[GGA-PBEsol] In₂S₃ (space group I4₁md, No. 109): formation energy = -0.52 eV atom⁻¹; vs expt.: In2S3 (I41/amd): formation enthalpy = -356 kJ/mol
[HSE] Ca₂MoO₅ (space group C2, No. 5) (remark: without LO-TO splitting): maximum zone-center phonon frequency (no LO-TO splitting) = 855 cm⁻¹
[GGA-PBEsol] InSnSb (space group P3m1, No. 156), uniaxially strained by +0.75% along [0001]: atomic volume = 28.5 Å³/atom
[r²SCAN+D3(BJ)] Mg₂CdZnSe₃S (space group Cm, No. 8): electron effective mass m* = 0.19 mₑ
[HSE] Pb₂CdS₃ (space group Immm, No. 71), ε_biax = +1.5% in the (001) plane (remark: without LO-TO splitting): maximum zone-center phonon frequency (no LO-TO splitting) = 232 cm⁻¹
[HSE] BiGaF6 (space group R-3), +1% biaxial strain in the (11-20) plane, other dimensions held (remark: without LO-TO splitting): maximum zone-center phonon frequency (no LO-TO splitting) = 603 cm⁻¹
[GGA-PBEsol] Zn₂Cd₂SeS₃ (space group P1, No. 1): lowest zone-centre optic mode frequency (negative when imaginary) = 46.27 cm⁻¹
[GGA-PBEsol] ZrMgSi (space group P-6m2): compression modulus = 96 GPa
[GGA-PBEsol] MnW₃V₈ (space group P4̄m2, No. 115): atomic volume = 13.6 Å³/atom
[HSE] MgLaNi₂P₂ (space group P3̄m1, No. 164), -1.5% biaxial (112̄0) strain at constant perpendicular cell length: density of states within about 0.2 eV of the Fermi energy = 0.317 states/eV per atom, strain-induced change in total energy = 6.717 meV per atom, average in-plane stress (tensile positive) = -4.715 GPa
[HSE] CoNiSi₂ (space group P4mm, No. 99), lattice fixed to that of PtNiSi₂: density of states within about 0.2 eV of the Fermi energy = 0.165 states/eV per atom, spin polarisation near the Fermi level = 70.53 %, maximum spin magnetic moment on a single atom = 1.457 Bohr magnetons
[GGA-PBEsol] ordered Mo₀.₇₅W₀.₂₅O₃ (space group P1, No. 1): formation energy = -2.03 eV atom⁻¹
[r²SCAN] CoAuIn₃ (space group P3m1, No. 156): calculated bandgap = 0.00 eV
[HSE] Ti₂Zn (space group P6₃/mmc, No. 194): calculated bandgap = 0.00 eV
[HSE] YRhPtPd (space group Pmmm), on the lattice of ScRhPtPd: calculated bandgap = 0.00 eV
[TM] Nb₂Mo₃N₅ (space group P6̄m2, No. 187), lattice fixed to that of W₂Mo₃N₅: density of states within about 0.2 eV of the Fermi energy = 0.368 states/eV per atom
[r²SCAN] MgScHf (space group I4mm): electron-phonon resistivity at 300 K = 30.3 μΩ-cm
[PBEsol+DMFT] RuIrGa2 (space group P4/mmm): largest paramagnetic-state d-shell local moment at long times = 0.036 Bohr magnetons, max. instantaneous d moment = 1.421 Bohr magnetons, quasi-particle mass in units of the bare band mass = 1.079
[GGA-PBEsol] Hf₃TiMo₂Pt₂ (space group I4mm, No. 107): atomic volume = 17.1 Å³/atom
[HSE06+D3(BJ)] AsSeCl (space group P3m1, No. 156): calculated min. direct gap = 1.680 eV, hole effective mass (harmonic mean over directions) = 0.846 mₑ
[mBEEF] KMgZnBO₃Br₂ (space group R3, No. 146): formation energy = -2.28 eV atom⁻¹
[r²SCAN+rVV10] Li₂ReBr₄Cl₂ (space group P1̄, No. 2) (remark: not the ground state): highest Γ-point phonon frequency of the simulation cell = 312.2 cm⁻¹, maximum spin magnetic moment on a single atom = 2.082 Bohr magnetons, excess enthalpy over a mechanical mixture of R3̄ Li₂ReCl₆ and R3̄ Li₂ReBr₆ = 3.801 meV per atom
[DFT-LDA] Be₂PN₃ (space group Cmc2₁, No. 36): electron effective mass m* = 0.56 mₑ
[HISS] VAu2 (space group I4/mmm) (remark: not the ground state): magnetic moment per atom = 0.98 Bohr magnetons per atom